Simulation summary

The recoil ejection of H from the surface of H-modified Cu(111) (6.1 H nm⁻² added to the bare surface) (momentum imparted along the outward normal to the topmost atom, H, held to the surface by 3 H-Cu bonds, 0.66 nm² surface cell at 0 K) was studied in r²SCAN molecular dynamics (remark: not checked against measurements), where its estimated outward translational energy of the desorbed H atom after a recoil of 2.816 eV equals 0.07 eV and its estimated outward translational energy of the desorbed H atom after a recoil of 4.128 eV equals 1.39 eV.

Within r²SCAN molecular dynamics, the recoil ejection of H from the surface of H-modified W(110) (3.5 H nm⁻² added to the bare surface) (momentum imparted along the outward normal to the topmost atom, H, held to the surface by 3 H-W bonds, 0.85 nm² surface cell at 0 K) (remark: not checked against measurements) is found to have an estimated outward translational energy of the desorbed H atom after a recoil of 3.352 eV of 0.08 eV and an estimated outward translational energy of the desorbed H atom after a recoil of 4.821 eV of 1.57 eV.

The recoil ejection of H from the surface of Si(100)-(2×1):H surface (initially one H per dimer atom) with HCl added at a coverage of 2.5 nm⁻² (H bonded to 1 surface Si atom and 0.32 Å lower than the highest atom, initial velocity along the outward normal, 1.18 nm² supercell, T = 0 K) was studied in r²SCAN molecular dynamics (remark: not checked against measurements), where its estimated outward translational energy of the desorbed H atom after a recoil of 4.171 eV equals 0.17 eV and its estimated outward translational energy of the desorbed H atom after a recoil of 5.507 eV equals 1.58 eV.